Calculated properties

Mo5Pt (space group #65), in the unit cell of V5Pt; DFT (r2SCAN); average DOS within approximately ±0.2 eV of the Fermi level: 0.913 states/eV per atom
MoRh6Sn (space group #123), in the unit cell of MoRh6Ga; r²SCAN+SOC; average DOS within approximately ±0.2 eV of the Fermi level: 0.598 states/eV per atom
Br6CdInV (space group #149); DFT (LDA); average DOS within approximately ±0.2 eV of the Fermi level: 0.596 states/eV per atom; spin polarization near EF: 98.75 %; maximum local spin moment: 2.255 μ_B
Fe6SbSi (space group #123); SOGGA11; average DOS within approximately ±0.2 eV of the Fermi level: 0.918 states/eV per atom; spin polarization near EF: -22.16 %; maximum local spin moment: 2.681 μ_B
Ir2Ni (space group P-3m1); DFT (r2SCAN); average DOS within approximately ±0.2 eV of the Fermi level: 1.089 states/eV per atom; Fermi velocity averaged over the Fermi surface: 4.447 10⁵ m/s; spin polarization near EF: -23.29 %; maximum local spin moment: 0.559 μ_B
AuGeLi2 (space group #216); DFT (r2SCAN); average DOS within approximately ±0.2 eV of the Fermi level: 0.251 states/eV per atom; Fermi velocity averaged over the Fermi surface: 9.975 10⁵ m/s; Drude plasma energy ħω_p averaged over directions: 6.838 eV; orientationally averaged ρλ figure of merit: 11.03 10⁻¹⁶ Ω m²
Ti3W (space group #38); SCAN; average DOS within approximately ±0.2 eV of the Fermi level: 1.454 states/eV per atom; Fermi velocity averaged over the Fermi surface: 2.533 10⁵ m/s
CaLaMg6 (space group #187); DFT (PBEsol); average DOS within approximately ±0.2 eV of the Fermi level: 0.878 states/eV per atom; Voigt–Reuss–Hill shear modulus: 6.67 GPa; VRH-averaged elastic modulus E: 18.77 GPa; C11: 40.77 GPa; C12: 38.27 GPa; C13: 17.81 GPa
BiGa4PSb2 (space group #25); revTPSS; average DOS within approximately ±0.2 eV of the Fermi level: 0.033 states/eV per atom
Hf2PdN (space group R3m); OFR2; average DOS within approximately ±0.2 eV of the Fermi level: 0.609 states/eV per atom; Fermi velocity averaged over the Fermi surface: 2.986 10⁵ m/s
B2 RhTi; DFT (LDA); average DOS within approximately ±0.2 eV of the Fermi level: 1.375 states/eV per atom; Fermi velocity averaged over the Fermi surface: 3.572 10⁵ m/s
CHf3N3Ru (space group #221); DFT (PBEsol); average DOS within approximately ±0.2 eV of the Fermi level: 0.414 states/eV per atom; Voigt–Reuss–Hill shear modulus: 153.3 GPa; VRH-averaged elastic modulus E: 389.1 GPa; C11: 613.6 GPa; C12: 114.4 GPa; C44: 109.4 GPa
Ag2CaGa2Sr (space group #164); DFT (PBEsol); average DOS within approximately ±0.2 eV of the Fermi level: 0.648 states/eV per atom; Voigt–Reuss–Hill shear modulus: 22.65 GPa; VRH-averaged elastic modulus E: 58.86 GPa; C11: 100.2 GPa; C12: 42.04 GPa; C13: 34.79 GPa
AgCu3Ir (space group #8); hybrid DFT (HSE06); average DOS within approximately ±0.2 eV of the Fermi level: 0.355 states/eV per atom; Voigt–Reuss–Hill shear modulus: 62.82 GPa; VRH-averaged elastic modulus E: 166.2 GPa; polycrystalline Poisson's ratio ν (Hill average): 0.323; polycrystalline longitudinal elastic wave velocity vl: 4.476 km/s; speed of sound (shear waves, polycrystal): 2.289 km/s
GePdY2 (space group #38); vdW-DF; average DOS within approximately ±0.2 eV of the Fermi level: 0.474 states/eV per atom; Fermi velocity averaged over the Fermi surface: 3.529 10⁵ m/s
La2GaAl2Ge (space group P-6m2); r²SCAN+SOC; average DOS within approximately ±0.2 eV of the Fermi level: 0.401 states/eV per atom
NiSn3Sr (space group #107); HISS+SOC; average DOS within approximately ±0.2 eV of the Fermi level: 0.260 states/eV per atom
Cl2MnO2Pb2 (space group #139); r²SCAN+rVV10; average DOS within approximately ±0.2 eV of the Fermi level: 0.086 states/eV per atom; spin polarization near EF: 26.63 %; maximum local spin moment: 4.166 μ_B
Mo4NbZr (space group #164), in the unit cell of WNbMo4; OFR2; average DOS within approximately ±0.2 eV of the Fermi level: 0.622 states/eV per atom
NScSnZr (space group #187); DFT (r2SCAN); average DOS within approximately ±0.2 eV of the Fermi level: 0.344 states/eV per atom
CuNbRu2 (space group #123); HISS; average DOS within approximately ±0.2 eV of the Fermi level: 0.476 states/eV per atom; Fermi velocity averaged over the Fermi surface: 5.610 10⁵ m/s; Voigt–Reuss–Hill shear modulus: 111.8 GPa; VRH-averaged elastic modulus E: 294.5 GPa; C11: 398.9 GPa; C12: 142.5 GPa
AgAl4Cu (space group #123); DFT (LDA); average DOS within approximately ±0.2 eV of the Fermi level: 0.255 states/eV per atom
HfSb2 (space group #129), shear strain of +4.5% between the [110] and [001] directions; WC; average DOS within approximately ±0.2 eV of the Fermi level: 0.349 states/eV per atom
TaNb2B6 (space group R-3m); rSCAN; average DOS within approximately ±0.2 eV of the Fermi level: 0.336 states/eV per atom